DFT results

Compound; Space group; Method; Result
SrPd2SnBi; P4/nmm, no. 129; DFT-r2SCAN; "mean Bader atomic volume of strontium 20.1 Å3; mean Bader atomic volume of palladium 23.8 Å3; mean Bader atomic volume of tin 24.6 Å3; mean Bader atomic volume of bismuth 28.9 Å3"
GdPb3; Pm-3m, no. 221; DFT-r2SCAN; "mean Bader atomic volume of gadolinium 20.9 Å3; mean Bader atomic volume of lead 31.4 Å3"
Sr2Au4ZnSi3; P-4m2, no. 115; DFT-r2SCAN; "mean Bader atomic volume of strontium 17.9 Å3; mean Bader atomic volume of gold 25.1 Å3; mean Bader atomic volume of zinc 14.5 Å3; mean Bader atomic volume of silicon 16.7 Å3"
CdPSe2S; C2/m, no. 12; r2SCAN+rVV10; "mean Bader atomic volume of cadmium 17.5 Å3; mean Bader atomic volume of phosphorus 13.4 Å3; mean Bader atomic volume of selenium 30.8 Å3; mean Bader atomic volume of sulfur 27.6 Å3"
Y6ZnTe2; Pnma, no. 62; r2SCAN+rVV10; "mean Bader atomic volume of yttrium 23.5 Å3; mean Bader atomic volume of zinc 35.7 Å3; mean Bader atomic volume of tellurium 39.7 Å3"
CsRbGeBr4; I4mm, no. 107; r2SCAN+rVV10; "mean Bader atomic volume of cesium 39.4 Å3; mean Bader atomic volume of rubidium 30.6 Å3; mean Bader atomic volume of germanium 16.7 Å3; mean Bader atomic volume of bromine 40.3 Å3"
Ca6Ag16N; Im-3m, no. 229; DFT-r2SCAN; "mean Bader atomic volume of calcium 14.8 Å3; mean Bader atomic volume of silver 22.3 Å3; mean Bader atomic volume of nitrogen 23.0 Å3"
RbKGeSeS2; C2/m, no. 12; r2SCAN+rVV10; "mean Bader atomic volume of rubidium 29.5 Å3; mean Bader atomic volume of potassium 21.9 Å3; mean Bader atomic volume of germanium 14.0 Å3; mean Bader atomic volume of selenium 42.7 Å3; mean Bader atomic volume of sulfur 36.2 Å3"
V4SbSe8; I-4m2; DFT-r2SCAN; "mean Bader atomic volume of vanadium 10.8 Å3; mean Bader atomic volume of antimony 26.0 Å3; mean Bader atomic volume of selenium 28.7 Å3"
Mg2Co3Ga; P6_3/mmc, no. 194; DFT-r2SCAN; "mean Bader atomic volume of magnesium 5.7 Å3; mean Bader atomic volume of cobalt 17.9 Å3; mean Bader atomic volume of gallium 17.9 Å3"
RbCaAlTe3; Cmcm, no. 63; r2SCAN+rVV10; "mean Bader atomic volume of rubidium 29.9 Å3; mean Bader atomic volume of calcium 14.4 Å3; mean Bader atomic volume of aluminum 8.8 Å3; mean Bader atomic volume of tellurium 53.3 Å3"
HfZrAu6; Pmm2, no. 25; DFT-r2SCAN; "mean Bader atomic volume of hafnium 12.8 Å3; mean Bader atomic volume of zirconium 12.9 Å3; mean Bader atomic volume of gold 19.9 Å3"
Gd2Co2Hg; Cmmm, no. 65; DFT-r2SCAN; "mean Bader atomic volume of gadolinium 18.7 Å3; mean Bader atomic volume of cobalt 17.9 Å3; mean Bader atomic volume of mercury 31.6 Å3"
Ti2Rh5Ir; Amm2, no. 38; DFT-r2SCAN; "mean Bader atomic volume of titanium 8.8 Å3; mean Bader atomic volume of rhodium 15.5 Å3; mean Bader atomic volume of iridium 17.5 Å3"
La4Cd3Tl; R-3m, no. 166; DFT-r2SCAN; "mean Bader atomic volume of lanthanum 27.0 Å3; mean Bader atomic volume of cadmium 33.3 Å3; mean Bader atomic volume of thallium 37.7 Å3"
Rb4AuCl3; Cmmm, no. 65; r2SCAN+rVV10; "mean Bader atomic volume of rubidium 28.9 Å3; mean Bader atomic volume of gold 49.9 Å3; mean Bader atomic volume of chlorine 40.5 Å3"
Cs2KAsCl6; Fm-3m, no. 225; r2SCAN+rVV10; "mean Bader atomic volume of cesium 40.6 Å3; mean Bader atomic volume of potassium 18.7 Å3; mean Bader atomic volume of arsenic 13.5 Å3; mean Bader atomic volume of chlorine 33.7 Å3"
Pd6Ag2Sn; C2/m, no. 12; DFT-r2SCAN; "mean Bader atomic volume of palladium 16.2 Å3; mean Bader atomic volume of silver 15.7 Å3; mean Bader atomic volume of tin 15.4 Å3"
TbIr2Ge2; P4/nmm; DFT-r2SCAN; "mean Bader atomic volume of terbium 16.4 Å3; mean Bader atomic volume of iridium 21.9 Å3; mean Bader atomic volume of germanium 14.2 Å3"
Ba2AgAu3As4; P-4m2, no. 115; DFT-r2SCAN; "mean Bader atomic volume of barium 25.6 Å3; mean Bader atomic volume of silver 20.3 Å3; mean Bader atomic volume of gold 23.9 Å3; mean Bader atomic volume of arsenic 22.4 Å3"
Li2GaAlTe4; I-4, no. 82; r2SCAN+rVV10; "mean Bader atomic volume of lithium 4.0 Å3; mean Bader atomic volume of gallium 17.8 Å3; mean Bader atomic volume of aluminum 8.3 Å3; mean Bader atomic volume of tellurium 50.6 Å3"
Ac2PuH8; Immm, no. 71; DFT-r2SCAN; "mean Bader atomic volume of actinium 23.3 Å3; mean Bader atomic volume of plutonium 22.2 Å3; mean Bader atomic volume of hydrogen 8.8 Å3"
LaAu11Al; C2/m; DFT-r2SCAN; "mean Bader atomic volume of lanthanum 21.1 Å3; mean Bader atomic volume of gold 19.9 Å3; mean Bader atomic volume of aluminum 6.5 Å3"
CoPt2Al4; R-3m; DFT-r2SCAN; "mean Bader atomic volume of cobalt 14.4 Å3; mean Bader atomic volume of platinum 32.6 Å3; mean Bader atomic volume of aluminum 5.7 Å3"